Simulation summary

| Compound | Symmetry | Case | Method | γ_surf [J/m^2] |
|---|---|---|---|---|
| MnAlN2(110) slab | I-42d | - | r²SCAN | 1.90 |
| dinickel boride (Ni2B) | I4/mcm | (211) surface plane, NM calculation | r²SCAN | 2.41 |
| TlCu3Ti2S5(110) slab | Cmcm | - | r²SCAN | 0.41 |
| Ag3Mn(NO3)F6 | P1 | (001) surface | r²SCAN | 0.18 |